Computed values

NbIr3 (100) (#221), NbIr termination above 2 Ir by DFT (r2SCAN) → work function 5.0 eV
PrPt (001) (#63), PrPt termination above PrPt by DFT (r2SCAN) → tensile surface stress averaged over directions 1.2 N/m
Cs2CoO3 (010) (#64), Cs termination above O, from the bulk band edges by hybrid DFT (HSE06) → ionization potential 4.2 eV
AgCuAl2S4 (103) (#121), a half-occupied layer of Ag termination above S, from the bulk band edges by DFT (r2SCAN) → ionization potential 5.4 eV
CuGeO3 (#12) by hybrid DFT (HSE06) → theoretical layer band gap 3.99 eV
Ta8Fe (110) (#139), Ta2Fe termination above 3 Ta by DFT (r2SCAN) → work function 4.5 eV
Ba3Ga4Si2 (20-1) (#12), Ga termination above Ba by DFT (r2SCAN) → outer atoms move out from slab middle (Ga) -0.05 Å
ErFe2Ge2 (103) (#139), Fe termination above Ge by DFT (r2SCAN) (remark: 4f moments left out) → moment within spheres of topmost atoms (Fe) 2.70 μB
rock salt MnN (210) (#225), MnN termination above MnN by DFT (r2SCAN) → work function 3.9 eV
SnHPO4 (#14), H vacancy by r²SCAN+rVV10 with HSE06 band edges (remark: further charges may be stable) → transition level above valence band (0/-1) 1.16 eV, transition level below conduction band (0/-1) 3.29 eV
AuInS (P21/c), interstitial H, in the growth that favours it most by r²SCAN with HSE06 band edges (remark: further charges may be stable) → formation energy with Fermi level at valence band top (charge +1) 0.59 eV, formation energy with Fermi level at valence band top (charge 0) 1.90 eV, formation energy with Fermi level at valence band top (charge -1) 3.12 eV
Cu2ZnGe0.5Sn0.5S4 (#121), disordered solid solution by DFT (r2SCAN) → energy of formation -0.6 eV per atom
Ga2O3, N migration by the interstitial mechanism, β-phase, charge +3 by hybrid DFT (HSE06) (remark: this method missed its lab check) → migration barrier (along [0 1 0]) 0.65 eV
CrV3Se6 (03-1) (#2), CrV3Se6 termination above CrV3Se6 by DFT (r2SCAN) → tensile surface stress averaged over directions 0.3 N/m
Cu2HfTe2Se (C2/m), Nb on Hf's site by r²SCAN with HSE06 band edges → unpaired electrons (charge +1) 0.00, unpaired electrons (charge 0) 1, unpaired electrons (charge -1) 2
CaNi(CO3)2 (0001) (#148), a half-occupied layer of Ni termination above CO3 by r²SCAN+U → filled surface states above valence top 0.36 eV, empty surface states below conduction bottom 1.17 eV, tensile surface stress averaged over directions 0.1 N/m
Ba3Sn2 (105) (#96), BaSn termination above Ba2Sn, from the bulk band edges by hybrid DFT (HSE06) → ionization potential 3.1 eV
3C-GaP, Ga vacancy adjacent to Mg on the Ga site by hybrid DFT (HSE06) (remark: Mg_Ga–v_Ga(0) can rearrange into a lower defect; Mg_Ga–v_Ga can rearrange into a lower defect; shallow levels aren't counted) → highest stable charge 0 e
Mg7NiO8 (P4/mmm), (201) surface, ending in half a plane of Mg2O2 over Mg2O2 and MgNiO2, from the bulk band edges by r²SCAN+U → electron affinity 1.1 eV
alpha-GaGeTe, I on the Te site by r²SCAN+rVV10 with HSE06 band edges → zero phonon line (hole capture at charge -1) 0.61 eV, relaxation energy (hole capture at charge -1) 0.34 eV, mean phonon energy (hole capture at charge -1) 15 meV, lower bound on the Huang Rhys factor (hole capture at charge -1) 22.7, classical barrier to nonradiative capture (hole capture at charge -1) 0.05 eV
alpha-ZnP2O6 (010), 2 O termination above Zn by DFT (r2SCAN) → filled surface states above valence top 0.83 eV, empty surface states below conduction bottom 0.26 eV, tensile surface stress averaged over directions 0.0 N/m
BaMg2PtAg (001) (#107), Ba termination above Pt and, on the other side, Ag termination above 2 Mg by DFT (r2SCAN) → mean surface energy 0.76 J/m², mean tensile surface stress averaged over directions 0.7 N/m
AgFe2Mo3O12 (P-1), (100) surface, ending in O over O and Ag by r²SCAN+U → moment within spheres of topmost atoms (Fe) 3.89 μB
ordered MgSn0.5Si0.5P2 (#82), small electron polaron by DFT (r2SCAN) (remark: no self-trapped carrier was found) → trapping energy 0.00 eV